Computed values

HSE06//r2SCAN+rVV10 run on bare InP(110) following bromine adsorption, 5.4 × 10¹⁴ cm⁻² Br added, reaction 1/2 Br2(g) → Br(surface), surface unit cell of 1.47 nm² (remark: r2SCAN+rVV10 missed its lab check on metals; a rebuilt layer, which a real surface needn't reach) finished: mean ΔE_rxn from zero up to this coverage = -1.48 eV, mean reaction energy between 4.1 nm⁻² and this coverage = -1.31 eV
r2SCAN+rVV10//rev-vdW-DF2 run on SiHI2 adsorbed on (111)-oriented, Ni/Si-terminated NiSi after prior adsorption of 8.6 CO per nm², 1.16 nm² surface supercell (remark: the same calculation in rev-vdW-DF2 missed its lab check on clean surfaces; the layer rearranges into a higher form than its reference, and a lower one may exist; an adsorbed state may be short-lived) finished: ΔE_ads relative to the clean surface (positive = weaker adsorption) = 1.96 eV
DFT (r2SCAN) run on W2C (space group P-31m, No. 162), Mn_i diffusion finished: net Bader charge of the Mn atom in the transition state = 0.27 e, μ(Mn) at the transition state = 2.15 μ_B, saddle-point relaxation volume = 12.8 Å³, shortest Mn-C interatomic distance at the saddle point = 2.14 Å, shortest Mn-W interatomic distance at the saddle point = 2.29 Å
hybrid DFT (HSE06) run on alpha-Al2O3 (space group R-3c, No. 167), Rh_i center, charge 0, spin 1/2, about C1 symmetry, nucleus: O with 4 Al at 1.91 to 2.06 Å and 1 Rh at 2.26 Å, 2.26 Å from the atom with the most spin finished: site-projected net spin of p character (PAW sphere) = 0.040 electrons
transition-state theory with Eckart tunneling on PBE0-D3(BJ)//ωB97X-D3(BJ) run on gas-phase abstraction Ni(EtCp)2 + CH3 → Ni(cyclo[C(CH2CH2)CHCHCHCH])(EtCp) + CH4 (remark: not checked against measurements; spin-contaminated) finished: log10 k at 100 °C (high-pressure limit, k in cm³ molecule⁻¹ s⁻¹) = -18.7, log10 k at 200 °C (high-pressure limit, k in cm³ molecule⁻¹ s⁻¹) = -17.8, log10 k at 300 °C (high-pressure limit, k in cm³ molecule⁻¹ s⁻¹) = -17.1, log10 k at 400 °C (high-pressure limit, k in cm³ molecule⁻¹ s⁻¹) = -16.6
RPBE on r2SCAN geometries run on MoC (space group P-6m2), Pt migration by the vacancy mechanism, on Mo's site, paired with a vacancy of Mo (remark: not checked against measurements; activation energies built on it missed their lab check) finished: migration energy in the (001) plane = 3.30 eV, upper bound on the 3D migration barrier = 3.51 eV, highest saddle-point energy for solute jumps, relative to the most stable solute–vacancy pair = 3.13 eV
r2SCAN+rVV10 run on Hf0.5Zr0.5O2 in the polar orthorhombic phase (space group Pca2_1, No. 29) with uncompensated V_O on 3.12% of O sites, (001)-oriented film at -2% biaxial strain, single Hf16Zr16O62 special quasirandom structure finished: unit-cell volume per cation site = 32.49 Å³, mean polar displacement of the anions from their fluorite sites = 0.316 Å, mean biaxial stress (tension positive) = -9.9 GPa
harmonic transition-state theory on r2SCAN+rVV10//rev-vdW-DF2 run on the reaction Si(CH3)(N(CH3)2)* → N(CH3)2* + SiCH3* on W(110) (remark: the same calculation in rev-vdW-DF2 missed its lab check on barriers) finished: log10 of the forward rate constant in s⁻¹ at 200 °C = 5.8, log10 of the forward rate constant in s⁻¹ at 300 °C = 7.2, log10 of the forward rate constant in s⁻¹ at 400 °C = 8.1, 300 °C reverse rate constant per site at unit coverages, log10(k/s⁻¹) = 0.3